First-principles data

crystal; space group; functional; plasma energy [eV]; root-mean-square Fermi velocity [×10⁵ m/s]; figure of merit ρ_0λ [×10⁻¹⁶ Ω m²]; lowest Drude plasma frequency [eV]; maximum plasma frequency [eV]; resistivity scaling figure of merit ρλ for the best axis [×10⁻¹⁶ Ω m²]
Pd5CuGe; C2/c; r2SCAN meta-GGA; 3.90; 4.88; 17.0; 3.33; 4.37; 15.0